DFT results

Q: What does r2SCAN+rVV10 give for monoclinic C13H14N2O4 in P21?
A: The stiffness matrix element C11 is 27.9 GPa, the stiffness matrix element C12 is 10.2 GPa, the stiffness matrix element C13 is 12.8 GPa, the stiffness matrix element C22 is 26.7 GPa, the stiffness matrix element C23 is 8.9 GPa and the stiffness matrix element C33 is 21.3 GPa.

Q: What does DFT-r2SCAN give for monoclinic ZrTi5 in C2/c?
A: The stiffness matrix element C46 is 5.2 GPa.

Task: estimate the DFT-r2SCAN result for monoclinic Y2Ir2Ga in C2/c.
Answer: stiffness matrix element C11 195 GPa, stiffness matrix element C12 89.7 GPa, stiffness matrix element C13 99.0 GPa, stiffness matrix element C22 174 GPa, stiffness matrix element C23 88.9 GPa and stiffness matrix element C33 172 GPa

Q: What does r2SCAN+rVV10 give for wurtz-stannite AgCd2GaSe4 in Pmn21?
A: The stiffness matrix element C44 is 12.8 GPa, the stiffness matrix element C55 is 13.4 GPa and the stiffness matrix element C66 is 14.4 GPa.

Task: estimate the DFT-r2SCAN result for SrSeO3 in P21/c.
Answer: stiffness matrix element C44 29.8 GPa, stiffness matrix element C55 14.4 GPa, stiffness matrix element C66 23.9 GPa, stiffness matrix element C15 -7.9 GPa, stiffness matrix element C25 -5.7 GPa and stiffness matrix element C35 2.7 GPa

Task: estimate the DFT-r2SCAN result for monoclinic Na3Sr2SbO6 in C2/m.
Answer: stiffness matrix element C11 168 GPa, stiffness matrix element C12 57.2 GPa, stiffness matrix element C13 30.1 GPa, stiffness matrix element C22 146 GPa, stiffness matrix element C23 19.4 GPa and stiffness matrix element C33 108 GPa

Q: What does DFT-r2SCAN give for trigonal InTiSbO6 in P-31c?
A: The stiffness matrix element C11 is 330 GPa, the stiffness matrix element C12 is 152 GPa, the stiffness matrix element C13 is 116 GPa, the stiffness matrix element C33 is 212 GPa, the stiffness matrix element C44 is 78.2 GPa and the stiffness matrix element C15 is 4.9 GPa.

Q: What does DFT-r2SCAN give for monoclinic La3YSc4O12 in Pm?
A: The stiffness matrix element C44 is 99.6 GPa, the stiffness matrix element C55 is 83.2 GPa, the stiffness matrix element C66 is 87.1 GPa, the stiffness matrix element C15 is 6.7 GPa, the stiffness matrix element C25 is -0.9 GPa and the stiffness matrix element C35 is 1.3 GPa.

Task: estimate the DFT-r2SCAN result for cubic ZrPdCuGa in F-43m.
Answer: stiffness matrix element C11 166 GPa, stiffness matrix element C12 145 GPa and stiffness matrix element C44 48.5 GPa

Q: What does DFT-r2SCAN give for monoclinic K3Cr11S18 in C2/m?
A: The stiffness matrix element C46 is -4.7 GPa.

Task: estimate the DFT-r2SCAN result for orthorhombic LiSr2Ge3 in Fmmm.
Answer: stiffness matrix element C44 30.1 GPa, stiffness matrix element C55 40.5 GPa and stiffness matrix element C66 28.1 GPa

Task: estimate the r2SCAN+rVV10 result for orthorhombic AuAlS2 in Ibam.
Answer: stiffness matrix element C44 12.1 GPa, stiffness matrix element C55 22.4 GPa and stiffness matrix element C66 15.2 GPa

Task: estimate the DFT-r2SCAN result for CsCl-type VFe.
Answer: stiffness matrix element C11 228 GPa, stiffness matrix element C12 47.2 GPa and stiffness matrix element C44 97.4 GPa

Task: estimate the DFT-r2SCAN result for Ag2PdAlF6 in P-1.
Answer: stiffness matrix element C44 18.3 GPa, stiffness matrix element C55 31.1 GPa, stiffness matrix element C66 35.7 GPa, stiffness matrix element C14 -6.5 GPa, stiffness matrix element C15 -17.3 GPa and stiffness matrix element C16 1.7 GPa

Task: estimate the r2SCAN+rVV10 result for C8H18N10S2 in P-1.
Answer: stiffness matrix element C24 1.0 GPa, stiffness matrix element C25 7.0 GPa, stiffness matrix element C26 1.7 GPa, stiffness matrix element C34 0.1 GPa, stiffness matrix element C35 1.4 GPa and stiffness matrix element C36 0.4 GPa

Q: What does r2SCAN+rVV10 give for HgF in I4/mmm?
A: The stiffness matrix element C11 is 51.8 GPa, the stiffness matrix element C12 is 37.0 GPa, the stiffness matrix element C13 is 56.1 GPa, the stiffness matrix element C33 is 215 GPa, the stiffness matrix element C44 is 13.2 GPa and the stiffness matrix element C66 is 22.0 GPa.

Q: What does DFT-r2SCAN give for orthorhombic MgZnSi in Pnma?
A: The stiffness matrix element C44 is 18.8 GPa, the stiffness matrix element C55 is 42.6 GPa and the stiffness matrix element C66 is 16.1 GPa.

Task: estimate the DFT-r2SCAN result for Mg4Ni in I4/m.
Answer: stiffness matrix element C16 24.8 GPa

Q: What does DFT-r2SCAN give for Hf6NiP2 in P-62m?
A: The stiffness matrix element C11 is 259 GPa, the stiffness matrix element C12 is 92.0 GPa, the stiffness matrix element C13 is 109 GPa, the stiffness matrix element C33 is 225 GPa and the stiffness matrix element C44 is 108 GPa.

Task: estimate the DFT-r2SCAN result for Ca4InSb in P4/mmm.
Answer: stiffness matrix element C11 58.3 GPa, stiffness matrix element C12 21.7 GPa, stiffness matrix element C13 13.9 GPa, stiffness matrix element C33 63.3 GPa, stiffness matrix element C44 17.9 GPa and stiffness matrix element C66 26.0 GPa

Task: estimate the DFT-r2SCAN result for monoclinic Ag2GaSe2S in Cc.
Answer: stiffness matrix element C46 -4.4 GPa

Task: estimate the DFT-r2SCAN result for monoclinic La2AuAs2O in C2/m (remark: elastically unstable).
Answer: stiffness matrix element C11 109 GPa, stiffness matrix element C12 52.2 GPa, stiffness matrix element C13 39.6 GPa, stiffness matrix element C22 173 GPa, stiffness matrix element C23 68.3 GPa and stiffness matrix element C33 169 GPa

Q: What does DFT-r2SCAN give for monoclinic Y3Zn4Ga2 in C2/m?
A: The stiffness matrix element C11 is 154 GPa, the stiffness matrix element C12 is 46.5 GPa, the stiffness matrix element C13 is 31.9 GPa, the stiffness matrix element C22 is 174 GPa, the stiffness matrix element C23 is 46.2 GPa and the stiffness matrix element C33 is 150 GPa.

Q: What does r2SCAN+rVV10 give for triclinic C32H30Si2 in P-1?
A: The stiffness matrix element C44 is 6.8 GPa, the stiffness matrix element C55 is 6.4 GPa, the stiffness matrix element C66 is 7.0 GPa, the stiffness matrix element C14 is -3.1 GPa, the stiffness matrix element C15 is 1.7 GPa and the stiffness matrix element C16 is -1.8 GPa.